Computed values

[hybrid DFT (HSE06)] H interstitial in 1:1:1 (In:Sn:Zn) amorphous In-Sn-Zn oxide (remark: a learned potential made the glass; not checked against measurements; the RPA puts such levels lower in energy): sample-to-sample standard deviation of the transition level ε(+1/-1) between the lowest-energy sites of the respective charge states, with only the hydride counted at q = -1 = 0.14 eV
[HISS] H interstitial in amorphous Ga-Zn-O (Ga:Zn = 1:5) (remark: a learned potential made the glass; not checked against measurements): sample-to-sample standard deviation of the transition level ε(+1/-1) between the lowest-energy sites of the respective charge states, with only the hydride counted at q = -1 = 0.17 eV